DFT results

We ran LC-ωPBE-D3(BJ)/SMD//B3LYP-D4 on Si-H bond oxidation by H<sub>2</sub>O<sub>2</sub> together with F⁻ in water, with the Si(SiH<sub>3</sub>)<sub>2</sub>(OH)-H cluster representing silicon (3 additional explicit waters, 1 M preassociated etchant, alternative (not the lowest) path, multistep oxidation) (remark: this method missed its lab check) and found that its Gibbs energy barrier at 25 °C (largest rise from the reactants or any minimum reached first) is 125.5 kJ/mol. We ran PBE0-D3(BJ)/SMD//B3LYP-D4 on the H<sub>3</sub>O⁺-assisted cleavage of the Si–N bond of Si(NHSiH<sub>3</sub>)(NH<sub>2</sub>)<sub>2</sub>-NHSiH<sub>3</sub> (a Si3N4 model cluster) by H<sub>3</sub>PO<sub>4</sub> in water (3 additional explicit water molecules, 1 M preassociated etchant, associative pathway) (remark: this method missed its lab check; probably overstates the barrier, as another protonated group would leave first; ωB97M-V's Si-N barriers are far below those from measured etch rates) and found that its Gibbs energy barrier at 25 °C (largest rise from the reactants or any minimum reached first) is 41.3 kJ/mol and its log10 of the Eyring rate per bond in s⁻¹ (25 °C, 1 mol/L of preassociated etchant) is 5.6.